Simulation summary

r2SCAN shifted to the HSE06 gap gives AgCu2MgO2(SeO4)2 (P1) a computed absorption edge offset above Eg of 0.00 eV, a lowest photon energy with direct absorption coefficient α_dir ≥ 10 μm⁻¹ of 1.83 eV and a theoretical maximum power conversion efficiency of a 0.5 μm thick solar cell from direct absorption of 27.3 %.

r2SCAN+U shifted to the HSE06 gap predicts that CrWO₃ (P2₁/c) has a computed absorption edge offset above Eg of 0.08 eV, a lowest photon energy with direct absorption coefficient α_dir ≥ 10 μm⁻¹ of 1.96 eV, a linear absorption coefficient (direct transitions, 589 nm) of 7.9 per μm and a theoretical maximum power conversion efficiency of a 0.5 μm thick solar cell from direct absorption of 29.2 %.

r2SCAN shifted to the HSE06 gap + SOC gives AgPb₂PaS₅ (Cmc2₁) a computed absorption edge offset above Eg of 0.39 eV, a lowest photon energy with direct absorption coefficient α_dir ≥ 10 μm⁻¹ of 2.70 eV, a linear absorption coefficient (direct transitions, 589 nm) of 0.57 per μm and a theoretical maximum power conversion efficiency of a 0.5 μm thick solar cell from direct absorption of 15.2 %.

r2SCAN+rVV10 shifted to the HSE06 gap gives Bi₃InS₆ (P2₁/m) a computed absorption edge offset above Eg of 0.30 eV, a lowest photon energy with direct absorption coefficient α_dir ≥ 10 μm⁻¹ of 2.62 eV, a linear absorption coefficient (direct transitions, 589 nm) of 1.9 per μm and a theoretical maximum power conversion efficiency of a 0.5 μm thick solar cell from direct absorption of 23.6 %.

r2SCAN shifted to the HSE06 gap predicts that BaPdP₂O₇ (Pnma) has a computed absorption edge offset above Eg of 2.01 eV, a lowest photon energy with direct absorption coefficient α_dir ≥ 10 μm⁻¹ of 5.46 eV, a linear absorption coefficient (direct transitions, 589 nm) of 0.00 per μm and a theoretical maximum power conversion efficiency of a 0.5 μm thick solar cell from direct absorption of 0.5 %.

r2SCAN shifted to the HSE06 gap predicts that Bi₂PdO₄ (P4/ncc) has a computed absorption edge offset above Eg of 1.07 eV, a lowest photon energy with direct absorption coefficient α_dir ≥ 10 μm⁻¹ of 3.59 eV, a linear absorption coefficient (direct transitions, 589 nm) of 0.00 per μm and a theoretical maximum power conversion efficiency of a 0.5 μm thick solar cell from direct absorption of 6.1 %.

r2SCAN+rVV10 shifted to the HSE06 gap gives TlAgCeCl₆ (P3̄1c) a computed absorption edge offset above Eg of 0.15 eV, a lowest photon energy with direct absorption coefficient α_dir ≥ 10 μm⁻¹ of 2.04 eV, a linear absorption coefficient (direct transitions, 589 nm) of 13 per μm and a theoretical maximum power conversion efficiency of a 0.5 μm thick solar cell from direct absorption of 23.6 %.

r2SCAN shifted to the HSE06 gap + SOC gives Tl₂PbSiTe₄ (I4̄2m) a computed absorption edge offset above Eg of 0.31 eV, a lowest photon energy with direct absorption coefficient α_dir ≥ 10 μm⁻¹ of 1.64 eV, a linear absorption coefficient (direct transitions, 589 nm) of 31 per μm and a theoretical maximum power conversion efficiency of a 0.5 μm thick solar cell from direct absorption of 14.7 %.